Calculated properties

We ran ωB97M(2) with measured sublimation enthalpies and rev-vdW-DF2's formation energy of the solid on the reaction Ni(EtCp)2(g) + 2 SiH3N(CH3)2(g) → NiSi2(s) + 2 cyclo[C(CHCH3)CHCHCHCH](g) + 2/7 cyclo[C(CCH2)CHCHCHCH](g) + 2 HCN(g) + 57/7 H2(g) (remark: the same calculation in ωB97M-V missed its lab check) and found that its reaction enthalpy at 298 K is 6.12 eV.
When the reaction Ru(dmpd)2(g) + 7/6 O2(g) → Ru(s) + 11/6 Hdmpd(g) + 7/6 CO2(g) (Hdmpd: 2,4-dimethyl-1,3-pentadiene, dmpd: 2,4-dimethylpentadienyl) is calculated with ωB97M(2) with measured sublimation enthalpies (remark: the same calculation in ωB97M-V missed its lab check), the reaction enthalpy at 298 K is -5.31 eV.
We ran ωB97M(2) with measured sublimation enthalpies and rev-vdW-DF2's formation energy of the solid on TiSi2(s) formation via TiF4(g) + 12 SiH2I2(g) → TiSi2(s) + 6 SiI4(g) + 4 SiH3F(g) + 6 H2(g) (remark: the same calculation in ωB97M-V missed its lab check) and found that its reaction enthalpy at 298 K is -1.34 eV.
When Ni(CO)4(g) + 2 Al(CH3)2Cl(g) → NiAl(s) + Al(CH3)Cl2(g) + 4 CO(g) + 3 CH3(g) is calculated with ωB97M-V with measured sublimation enthalpies and rev-vdW-DF2's formation energy of the solid (remark: this method missed its lab check), the reaction enthalpy at 298 K is 4.93 eV.
When the reaction Mo((CH3)3CN)2Cl2(g) + 3/2 CH3OH(g) → Mo(s) + 2 CH3C(CH3)NH(g) + 3/2 CO(g) + 2 CH4(g) + 2 HCl(g) is calculated with ωB97M(2) with measured sublimation enthalpies (remark: the same calculation in ωB97M-V missed its lab check), the reaction enthalpy at 298 K is 1.90 eV.
When the reaction Rh(CH2CHCH2)3(g) + Al(CH3)3(g) → RhAl(s) + 5/2 CH3CHCH2(g) + 9/4 C2H4(g) is calculated with ωB97M(2) with measured sublimation enthalpies and rev-vdW-DF2's formation energy of the solid (remark: the same calculation in ωB97M-V missed its lab check), the reaction enthalpy at 298 K is -2.00 eV.
We ran CCSD(T) with measured sublimation enthalpies on the reaction Ir(C2H4)2(acac)(g) + 1.528 B2H6(g) → Ir(s) + 1/2 Hacac(g) + 11/6 CH3CHCH2(g) + CO(g) + 55/18 BH3(g) (Hacac: acetylacetone (enol), acac: acetylacetonate) and found that its reaction enthalpy at 298 K is 2.42 eV.
We ran ωB97M-V with measured sublimation enthalpies and rev-vdW-DF2's formation energy of the solid on the reaction 2 NiCp2(g) + 3 Al(CH3)3(g) → Ni2Al3(s) + 69/14 CpH(g) + 61/14 CH4(g) (remark: this method missed its lab check) and found that its reaction enthalpy at 298 K is -4.50 eV.
When the reaction 3 Mo(C6H6)2(g) + SiHCl3(g) + H2(g) → Mo3Si(s) + 6 C6H6(g) + 3 HCl(g) is calculated with CCSD(T) with measured sublimation enthalpies and rev-vdW-DF2's formation energy of the solid, the reaction enthalpy at 298 K is -4.05 eV.
We ran ωB97M(2) with measured sublimation enthalpies on the net deposition reaction WBr5 (g) + 5⁄2 HCHO (g) -> W (s) + 5⁄2 CO (g) + 5 HBr (g) (remark: the same calculation in ωB97M-V missed its lab check) and found that its reaction enthalpy at 298 K is 0.66 eV.
When the net deposition reaction NiCl2 (g) + 1⁄2 N2H4 (g) -> Ni (s) + 1⁄2 N2 (g) + 2 HCl (g) is calculated with ωB97M-V with measured sublimation enthalpies (remark: this method missed its lab check), the reaction enthalpy at 298 K is -1.63 eV.
When the reaction CoCp(CO)2(g) + 2 SiH2Cl2(g) → CoSi2(s) + 5/2 C2H2(g) + 2 CO(g) + 4 HCl(g) is calculated with ωB97M-V with measured sublimation enthalpies and rev-vdW-DF2's formation energy of the solid (remark: this method missed its lab check), the reaction enthalpy at 298 K is 6.13 eV.